Simulation summary

formula & case & theory & remark & result \\
\hline
interstitial La in amorphous AlN & total cell charge +2, mean over cells of the lowest-energy site & r²SCAN & a learned potential made the glass; charge or spin leaves the guest in some cells & Bader partial charge of lanthanum 1.78 e; net magnetic moment (spin) 1 μ_B \\
V_O + SH complex near the a-HfO$_2$/a-In$_2$O$_3$ interface & d$_{int}$ = 0.6 Å (in a-In$_2$O$_3$, from interface #1) & HISS & one site in one model; a lower structure may be missing; the passivant doesn't stay bonded at the defect; not checked against measurements & free-radical SH binding energy (positive for binding), total charge +2 unchanged 0.90 eV \\